Computed values

Task: estimate the r2SCAN+rVV10 result for the (011) surface of Li3Al3SiTe4Se4 (space group P2).
Answer: E_surf 0.5 J/m²

Q: What does DFT (r2SCAN) give for the ThNi2Ir3(0001) surface (space group P6/mmm) (treated as non-magnetic)?
A: The E_surf is 2.6 J/m².

Task: estimate the DFT (r2SCAN) result for the NaCu4Cd2ZnGa4(100) surface (space group P4/mbm).
Answer: E_surf 0.8 J/m²

Q: What does DFT (r2SCAN) give for the (11-21) surface of YHfTaB6 (space group P-6m2)?
A: The E_surf is 2.6 J/m².

Task: estimate the optB86b-vdW result for the (0001) surface of TaMoTe2S2 (space group P-3m1).
Answer: E_surf 0.2 J/m²

Q: What does DFT (r2SCAN) give for the TbIr2P(201) surface (space group Pnma)?
A: The E_surf is 1.5 J/m².

Task: estimate the DFT (r2SCAN) result for the LaNiPb3(110) surface (space group Cmmm) (treated as non-magnetic).
Answer: E_surf 0.6 J/m²

Q: What does r2SCAN+rVV10 give for the (110) surface of BaAl2Si4S12 (space group P4/mcc)?
A: The E_surf is 0.3 J/m².

Q: What does DFT (r2SCAN) give for the VCr2(103) surface (space group I4/mmm)?
A: The E_surf is 2.7 J/m².

Task: estimate the DFT (r2SCAN) result for the (1-21) surface of Pd13Si2 (space group P-1).
Answer: E_surf 1.5 J/m²

Task: estimate the DFT (r2SCAN) result for the cubic BaMoO3(110) surface.
Answer: E_surf 1.4 J/m²

Task: estimate the DFT (r2SCAN) result for the D022 TaGa3(112) surface.
Answer: E_surf 1.2 J/m²

Task: estimate the DFT (r2SCAN) result for the (321) surface of Ni3Ga3Ge4 (space group Im-3m) (no spin).
Answer: E_surf 0.8 J/m²

Q: What does r2SCAN+rVV10 give for the (150) surface of TlO(OH) (space group Cmc21)?
A: The E_surf is 0.7 J/m².

Q: What does DFT (r2SCAN) give for the NbV3O10(001) surface (space group P21) (remark: perhaps lowered by a distortion)?
A: The E_surf is 0.5 J/m².

Task: estimate the DFT (r2SCAN) result for the Tb2CdS4(111) surface (space group Pnma).
Answer: E_surf 0.7 J/m²

Q: What does r2SCAN+rVV10 give for the CdBe4Te5(102) surface (space group P21)?
A: The E_surf is 0.5 J/m².

Q: What does DFT (r2SCAN) give for the Cu3Al10Se17(001) surface (space group C2)?
A: The E_surf is 0.5 J/m².

Task: estimate the r2SCAN+rVV10 result for the YZnAsS(0001) surface (space group R3m) (remark: may be polar).
Answer: E_surf 1.0 J/m²

Q: What does r2SCAN+rVV10 give for the Cu4MgBeSi2Te8(102) surface (space group P-4) (remark: may be polar)?
A: The E_surf is 0.6 J/m².

Task: estimate the DFT (r2SCAN) result for the Sc5Ir4Ga(111) surface (space group P4/m).
Answer: E_surf 1.9 J/m²

Task: estimate the DFT (r2SCAN) result for the Ca4WO7(001) surface (space group P21).
Answer: E_surf 1.0 J/m²

Q: What does DFT (r2SCAN) give for the CaPd6Ag(112) surface (space group P4/mmm)?
A: The E_surf is 1.4 J/m².

Q: What does DFT-PBEsol give for the (20-21) surface of La3Mg3Ni2Al (space group P-62m) (no spin)?
A: The E_surf is 1.0 J/m².

Q: What does DFT (r2SCAN) give for the (101) surface of La16TbIr15O48 (space group P1)?
A: The E_surf is 1.3 J/m².

Task: estimate the DFT (r2SCAN) result for the (001) surface of AgBi11Ta4O28 (space group P1).
Answer: E_surf 0.6 J/m²

Q: What does DFT (r2SCAN) give for the Zr2N(100) surface (space group Fd-3m)?
A: The E_surf is 1.5 J/m².

Q: What does DFT (r2SCAN) give for the (131) surface of Na3Cd2SbO6 (space group C2/m)?
A: The E_surf is 0.8 J/m².

Task: estimate the DFT (r2SCAN) result for the (031) surface of Zn24Se6S17 (space group Pm) (remark: may be polar).
Answer: E_surf 0.6 J/m²

Q: What does DFT (r2SCAN) give for the (001) surface plane of anhydrite (calcium sulfate)?
A: The E_surf is 0.4 J/m².

Q: What does DFT (r2SCAN) give for the Ti4WC4N(10-11) surface (space group P63/mmc)?
A: The E_surf is 2.6 J/m².

Q: What does r2SCAN+rVV10 give for the (101) surface of LiZn3InS5 (space group P1)?
A: The E_surf is 0.7 J/m².